Computed values

crystal & space group & system & measured & method & result \\
\hline
PdAuZn & I4mm, No. 107 & - & - & GGA-PBEsol & lowest optical-branch frequency at the BZ center (negative for an imaginary mode) 97.47 cm^-1; phonon contribution to the basal-plane electrical resistivity at 300 K 5.355 μΩ cm; phonon contribution to the c-axis resistivity at 300 K 4.274 μΩ cm; EPC constant λ 0.203; mean free path l$_e$ of conduction electrons at 300 K 22.77 nm \\
Rb$_2$ZrClI$_3$Br$_2$ & Cm, No. 8 & +3% strain along the [001] axis, no transverse cell relaxation & - & GGA-PBEsol & lowest optical-branch frequency at the BZ center (negative for an imaginary mode) 15.98 cm^-1; ⟨ε$_∞$⟩ 3.828; polarization-averaged long-wavelength refractive index 1.957 \\
AgAlS$_2$ & P$\bar{4}$m2, No. 115 & at 0.5 gigapascals & AgAlS2 (chalcopyrite, I-42d) at ambient pressure: refractive index = 2.3 & r2SCAN+D3(BJ)-ATM & lowest optical-branch frequency at the BZ center (negative for an imaginary mode) 63.57 cm^-1; ⟨ε$_∞$⟩ 5.298; polarization-averaged long-wavelength refractive index 2.302; linear birefringence (e-ray index minus o-ray index) 0.139 \\
FeB-type TiSi & Pnma & -0.8% biaxial strain in the (100) plane & - & HSE & lowest optical-branch frequency at the BZ center (negative for an imaginary mode) 179.0 cm^-1 \\